First-principles data

crystal, system, theory, remark, min. C-O bond distance [Å], C-O bond length (max) [Å], C-C bond distance [Å], r(C_ads–O_surf) [Å], height above the topmost non-hydrogen atom of the adsorbate-free surface [Å]
bare monoclinic HfO2(-111), "C atom (bonded to 2 O and C, and to O of the surface) of intact adsorbed EtCOOH, coverage 0.76 per nm²", r2SCAN+rVV10, "at best metastable, as a reacted form is lower; a bond of the surface opens", 1.33, 1.50, 1.51, 1.42, 1.0